Simulation summary

formula  space group  case  method  remark  workfunction [eV]  measured
WMoO6  -  Nb substituting for W in a sheet, 1 in 4  DFT-PBE  doubtful  9.1  -
NbO2  C2/m  (100) surface, 12.2 Å film  DFT-r2SCAN  -  2.7  -
WGeSi (110)  I4mm  film thickness 4.6 Å  rev-vdW-DF2  -  4.8  -
CoNiGeSi (100)  P2₁  film thickness 4.6 Å  DFT-r2SCAN  -  4.7  -
1T-PtSe₂  P3̄m1  atomically thin sheet, number of layers: 4  PBE+D3(BJ)  doubtful  4.7  -
InBiPCl  R3m  sheet, 3 layers  DFT-HSE06  doubtful  5.9  -
hcp Au (0001)  -  film thickness 21.9 Å  DFT-PBE  doubtful: the k-mesh, or the interpolation on it, may be too coarse  5.3  Au (Fm-3m): work function 5.1 eV (photoelectric)
LaNi₂B₂C (100)  I4/mmm  film thickness 5.6 Å  DFT-PBEsol  -  3.9  -
FeB-type TiB (001)  -  film thickness 6.8 Å  DFT-PBEsol  -  3.7  -
Pb  -  (0001)-cut slab, thickness ≈ 12 Å, Cd substituted for the outermost Pb  MS2  -  3.9  -
CaGa₂GeTe (112̄0)  P6₃mc  film thickness 6.4 Å  DFT-PBE  -  3.9  -
TiAl (010)  C2/m  film thickness 13.2 Å  DFT-PBEsol  -  3.5  -
Zr₂NbCN₂ (010)  Imm2  film thickness 6.8 Å  optB88-vdW  -  3.2  -
FeNi₂ (100)  I4/mmm  film thickness 5.0 Å  DFT-r2SCAN  -  4.4  -
Sb2Te3  -  Bi substituting for Te (3-fold site) in a sheet, 1 in 21  DFT-PBE  doubtful  5.0  -
Al2Cu  -  (101) film, about 10 Å thick, with Ir for the outermost Cu  DFT-PBEsol  -  4.6  -